Computed values

## reaction Mo(CH2CHCHCH2)3(g) + 3/2 (CH3)2NNH2(g) → Mo(s) + 3/2 CH3NCH2(g) + 21/4 C2H4(g) + 3/2 HCN(g)
r2SCAN+rVV10//rev-vdW-DF2 results
remark: this method missed its lab check, putting depositions too far uphill
electronic energy of reaction: 3.25 eV
Gibbs reaction energy at 200 °C, all gases at 1 bar each: -2.04 eV
Gibbs reaction energy at 300 °C, all gases at 1 bar each: -3.04 eV
Gibbs reaction energy at 400 °C, all gases at 1 bar each: -4.02 eV

## reaction Rh(MeCp)(chd)(g) + 1/2 chd(g) → Rh(s) + 5/2 C6H6(g) + 2 H2(g), chd: 1,3-cyclohexadiene
optB88-vdW//rev-vdW-DF2 results
remark: this method missed its lab check, putting depositions too far uphill
electronic energy of reaction: -0.65 eV
Gibbs reaction energy at 200 °C, all gases at 1 bar each: -2.89 eV
Gibbs reaction energy at 300 °C, all gases at 1 bar each: -3.27 eV
Gibbs reaction energy at 400 °C, all gases at 1 bar each: -3.65 eV

## reaction Ru(Me-amd)2(CO)2(g) + 2 H2O(g) → Ru(s) + 2 CH3NC(CH3)NCH2(g) + 2 CO2(g) + 3 H2(g), Me-amd: N,N'-dimethylacetamidinate
r2SCAN+rVV10//rev-vdW-DF2 results
remark: this method missed its lab check, putting depositions too far uphill
electronic energy of reaction: 3.56 eV
Gibbs reaction energy at 200 °C, all gases at 1 bar each: 0.48 eV
Gibbs reaction energy at 300 °C, all gases at 1 bar each: -0.01 eV
Gibbs reaction energy at 400 °C, all gases at 1 bar each: -0.52 eV

## reaction Ir(MeCp)(cod)(g) + 7 N2H4(g) → Ir(s) + 14 HCN(g) + 33/2 H2(g), cod: 1,5-cyclooctadiene
RPBE//rev-vdW-DF2 results
remark: this method missed its lab check, putting depositions too far uphill
electronic energy of reaction: 13.87 eV
Gibbs reaction energy at 200 °C, all gases at 1 bar each: -6.00 eV
Gibbs reaction energy at 300 °C, all gases at 1 bar each: -9.20 eV
Gibbs reaction energy at 400 °C, all gases at 1 bar each: -12.44 eV